Crystal, Symmetry, Method, Formation energy [eV per atom]
Hf8In, I4/mmm, r2SCAN, -0.06
Ag3Pt4Rh, P3m1, PBEsol, 0.07